crystal; symmetry; theory; principal EFG component Vzz at the Sc site [×10²¹ V/m²]; ηQ(Sc); modulus of the scandium nuclear quadrupole coupling e²Qq/h [MHz]; highest nuclear quadrupole resonance frequency of scandium [MHz]
orthorhombic In2Sc; Cmmm; DFT-r2SCAN; -0.60; 0.89; 3.17; 0.621